DFT results

## amorphous-phase InGaZnO4, O atom (bonded to 2 In and 1 Zn; 3.53 Å from the defect) at an O vacancy (charge +2; the missing O was bonded to 2 In, 1 Ga and 1 Zn; nearest metals Ga at 2.1 Å, In at 2.4 Å, Zn at 2.6 Å, In at 2.8 Å and Zn at 3.2 Å)
r²SCAN results
remark: not checked against measurements; a learned potential made the glass; includes a lasting rearrangement of the glass; without the cell's charged background, about 0.2 eV higher per unit of positive charge; with the core hole its sign may differ
initial-state O 1s binding-energy shift (relative to its element's mean in the defect-free film): -0.46 eV
initial-state O 1s binding-energy shift (relative to the same atom without the defect): -0.18 eV

## amorphous oxide with a metal composition of In:Ga:Zn = 4:1:1, O atom (bonded to 2 In and 2 Ga; 2.97 Å from the defect) at an O vacancy (charge +2; the missing O was bonded to 3 In and 1 Ga; nearest metals Ga at 2.1 Å, In at 2.5 Å, In at 2.5 Å, In at 2.6 Å and Zn at 2.8 Å)
r²SCAN results
remark: not checked against measurements; a learned potential made the glass; without the cell's charged background, about 0.2 eV higher per unit of positive charge; with the core hole its sign may differ
initial-state O 1s binding-energy shift (relative to its element's mean in the defect-free film): 0.97 eV
initial-state O 1s binding-energy shift (relative to the same atom without the defect): 0.39 eV

## amorphous oxide with a metal composition of In:Ga:Zn = 1:3:2, O atom (bonded to 1 In, 1 Ga and 1 Zn; 3.14 Å from the defect) at interstitial H (charge +1; as a hydroxyl; nearest metals Ga at 2.4 Å, In at 2.7 Å, In at 2.7 Å, Ga at 3.0 Å and Zn at 3.3 Å)
r²SCAN results
remark: not checked against measurements; a learned potential made the glass; without the cell's charged background, about 0.2 eV higher per unit of positive charge; with the core hole its sign may differ
initial-state O 1s binding-energy shift (relative to its element's mean in the defect-free film): -0.17 eV
initial-state O 1s binding-energy shift (relative to the same atom without the defect): 0.16 eV

## amorphous oxide with a metal composition of In:Ga:Zn = 2:1:3, O atom (bonded to 2 In and 1 Ga; 3.19 Å from the defect) at interstitial H (charge +1; as a hydroxyl; nearest metals Zn at 2.3 Å, Zn at 2.4 Å, Ga at 2.5 Å, In at 2.9 Å and In at 2.9 Å)
r²SCAN results
remark: not checked against measurements; a learned potential made the glass; without the cell's charged background, about 0.2 eV higher per unit of positive charge; with the core hole its sign may differ
initial-state O 1s binding-energy shift (relative to its element's mean in the defect-free film): -0.26 eV
initial-state O 1s binding-energy shift (relative to the same atom without the defect): 0.03 eV

## amorphous In-Zn-O with In:Zn = 2:1, O atom (bonded to 3 In and 1 Zn; 3.53 Å from the defect) at interstitial H (charge -1; as a hydroxyl; nearest metals In at 2.5 Å, In at 2.8 Å, In at 2.8 Å, In at 3.1 Å and In at 3.4 Å)
r²SCAN results
remark: not checked against measurements; a learned potential made the glass; metals trap two of the electrons, and in HSE06 such forms are almost never as stable as charge +1; includes a lasting rearrangement of the glass; without the cell's charged background, about 0.2 eV higher per unit of positive charge; with the core hole its sign may differ
initial-state O 1s binding-energy shift (relative to its element's mean in the defect-free film): -0.24 eV
initial-state O 1s binding-energy shift (relative to the same atom without the defect): 0.29 eV

## amorphous oxide with a metal composition of In:Ga:Zn = 4:2:3, O atom (bonded to 1 In, 1 Ga and 2 Zn; 3.08 Å from the defect) at an O vacancy (charge +2; the missing O was bonded to 2 In, 1 Ga and 1 Zn; nearest metals Ga at 2.0 Å, In at 2.1 Å, In at 2.5 Å, Zn at 2.6 Å and Zn at 3.2 Å)
r²SCAN results
remark: not checked against measurements; a learned potential made the glass; without the cell's charged background, about 0.2 eV higher per unit of positive charge; with the core hole its sign may differ
initial-state O 1s binding-energy shift (relative to its element's mean in the defect-free film): 0.32 eV
initial-state O 1s binding-energy shift (relative to the same atom without the defect): 0.16 eV

## amorphous In-Ga-Zn oxide (In:Ga:Zn = 2:1:1), O atom (bonded to 2 In and 1 Ga; 3.68 Å from the defect) at interstitial H (charge -1; as H on metal; nearest metals In at 1.8 Å, Ga at 2.6 Å, Zn at 2.7 Å, Zn at 2.7 Å and In at 2.7 Å)
r²SCAN results
remark: not checked against measurements; a learned potential made the glass; usually not the lowest form at this charge; includes a lasting rearrangement of the glass; without the cell's charged background, about 0.2 eV higher per unit of positive charge; with the core hole its sign may differ
initial-state O 1s binding-energy shift (relative to its element's mean in the defect-free film): -0.07 eV
initial-state O 1s binding-energy shift (relative to the same atom without the defect): 0.02 eV

## amorphous oxide with a metal composition of In:Ga:Zn = 10:1:1, O atom (bonded to 4 In; 2.98 Å from the defect) at an O vacancy (charge 0; the missing O was bonded to 3 In; nearest metals In at 1.7 Å, In at 2.1 Å, In at 2.1 Å, In at 3.1 Å and In at 3.6 Å)
r²SCAN results
remark: not checked against measurements; a learned potential made the glass; with the core hole its sign may differ
initial-state O 1s binding-energy shift (relative to its element's mean in the defect-free film): 0.13 eV
initial-state O 1s binding-energy shift (relative to the same atom without the defect): 0.07 eV